Calculated properties

formula  system  functional  remark  ferroelectric switching barrier [meV per formula unit]
polar orthorhombic (Pca21) ZrO2 with Ce on 6.25% of the cation sites  (001) film at -3% biaxial strain, one quasi-random Zr30Ce2O64 cell, lowest unconstrained path found for polarization reversal in 32 formula units  LDA  not checked against measurements; the path passes a structure below both polar states  30.2